bare (001) surface of monoclinic HfO2, F atom (bonded to Xe) of intact adsorbed XeF2, coverage 0.95 per nm² / PBEsol ΔSCF on r2SCAN+rVV10 geometries (remark: its lab check passed, but had no case like this; the surface is metastable, as it has a lower form; at best metastable, as a reacted form is lower; less sure, as electrons probably drifted into a level that the hole pulls down) / F 1s core-level binding energy (CLBE, from the surface's pre-adsorption vacuum level, aligned to one measured peak) 690.44 eV
hydroxylated bixbyite In2O3(111), with 3.4 bridging OH per nm², F atom (in F5W; bonded to W, and to In of the surface; one of 2 alike) of the adsorbed product of the step O-H* + WF6 → O-WF5* + HF, coverage 0.56 per nm² / HSE06 ΔSCF on r2SCAN+rVV10 geometries (remark: its lab check passed, but had no case like this; the product may have lower forms) / F 1s core-level binding energy (CLBE, from the surface's pre-adsorption vacuum level, aligned to one measured peak) 690.42 eV
hydroxylated α-Al2O3(0001) (15.3 bridging OH/nm²), F atom (in a molecule with no bond to the surface; bonded to Cl) of intact adsorbed ClF3, coverage 0.73 per nm² / PBEsol ΔSCF on r2SCAN+rVV10 geometries (remark: its lab check passed, but had no case like this; less sure, as electrons probably drifted into a level that the hole pulls down; a charge-transfer final state, so the main line may lie higher) / F 1s core-level binding energy (CLBE, from the surface's pre-adsorption vacuum level, aligned to one measured peak) 689.46 eV
fluorinated w-ZnO(10-10), 11.9 F nm⁻², surface F atom (bonded to Zn, and to Al of the adsorbate; 0.1 Å below the adsorbate-free surface's top heavy atom) beside reacted AlMe2Cl (split into C2H6Al (on F, O and Zn) and Cl (on Zn)), coverage 0.75 per nm² / HSE06 ΔSCF on r2SCAN+rVV10 geometries (remark: its lab check passed, but had no case like this; the surface is metastable, as it has a lower form; other products may be lower) / F 1s core-level binding energy (CLBE, from the surface's pre-adsorption vacuum level, aligned to one measured peak) 691.92 eV
(111) face of TiN with NH filling all positions of the missing next nitrogen layer, F atom (bonded to Hf; accepting an H bond from N; one of 4 alike) of intact adsorbed HfF4, coverage 1.08 per nm² / RPBE ΔSCF on r2SCAN+rVV10 geometries (remark: its lab check passed, but had no case like this; an idealized termination) / F 1s BE (vs. E_F, one-point calibration to experiment) 683.61 eV
pristine (0001) facet of β-phase Si3N4, F atom (in C2F2; bonded to C; F-C 1.34 Å) of reacted hexafluorobutadiene (split into C2F3 (on N and Si), C2F2 (on N and Si) and F (on Si)), coverage 0.67 per nm² / r2SCAN ΔSCF on r2SCAN+rVV10 geometries (remark: its lab check passed, but had no case like this; the surface is metastable, as it has a lower form; other products may be lower) / F 1s core-level binding energy (CLBE, from the surface's pre-adsorption vacuum level, aligned to one measured peak) 692.42 eV
AlN (0001) face with adsorbed fluorine (F/top-layer Al atomic ratio = 0.75), surface F atom (bonded to Al; 0.1 Å below the adsorbate-free surface's top heavy atom; one of 4 alike) beside intact adsorbed Hf(NMe2)4, coverage 1.00 per nm² / PBEsol ΔSCF on r2SCAN+rVV10 geometries (remark: its lab check passed, but had no case like this; the slab has an unscreened polarization field; partly dissociated, with a bond stretched by over 18%; the slab's own field lowers the top's lines by roughly 0.55 eV against the substrate's; a bond of the surface opens) / F 1s core-level binding energy (CLBE, from the surface's pre-adsorption vacuum level, aligned to one measured peak) 690.36 eV
clean (101)-oriented anatase-type TiO2 surface, F atom (bonded to C, and to Ti of the surface) of intact adsorbed octafluorocyclobutane, coverage 0.86 per nm² / r2SCAN ΔSCF on r2SCAN+rVV10 geometries (remark: its lab check passed, but had no case like this) / F 1s core-level binding energy (CLBE, from the surface's pre-adsorption vacuum level, aligned to one measured peak) 694.03 eV